| Formula | Space group | Case | Functional | Result |
|---|---|---|---|---|
| Ti5Cr | Cmmm | - | MACE-MPA-0 (machine-learned potential) | ΔE_f 0.0 eV/atom |
| Ti4MoRh3 | P4/mmm | - | DFT-r2SCAN | N(E) within ~0.2 eV of E_F 0.787 states/eV per atom |
| tetragonal intermetallic CrPd4Au3 | I4/mmm | (101)-layered antiferromagnetic order | DFT-PBEsol | volume per atom 15 Å^3/atom |
| orthorhombic molybdenum germanide MoGe | Pnma | - | DFT-PBEsol | volume per atom 16 Å^3/atom |